Compound; Space group; Case; Method; Remark; Result
RhPdCuIn; F-43m, #216; v(In)⁰, 32-atom cell; GGA-PBEsol; -; density of electronic states g(E) within roughly 0.4 eV on either side of the Fermi level 0.734 states/eV per atom
MgLaZnIn; F-43m, #216; -; GGA-PBEsol; -; formation energy -0.35 eV atom⁻¹
η-Fe5Si3; -; Au(Si), 1 in 12; PBEsol+DMFT; -; "highest long-lived on-site d-electron moment in the paramagnetic (PM) phase 2.022 μ_B; maximum equal-time d-shell moment 2.442 μ_B"
Ca2IrRh3; R-3m, #166; v(Ir)⁰, 24-atom cell, from the pure elements; SevenNet-l3i5 (machine-learned potential); -; ΔEf 1.52 eV
BaAu11Zn; P-1; -; AM05; -; density of electronic states g(E) within roughly 0.4 eV on either side of the Fermi level 0.278 states/eV per atom
Ru5Pt4; I4/mmm; (110) surface, 11.5 Å film; OFR2; -; workfunction 5.17 eV
TbIr3B2; P6/mmm, #191; -; GGA-PBEsol; -; "a 5.418 Å; unit-cell parameter c 3.107 Å"
SnGeS2Se2; P21/m; Si substituting for Sn, 1 in 4; HSE; doubtful: it includes the strain energy of another functional's geometry; substitutional energy -0.05 eV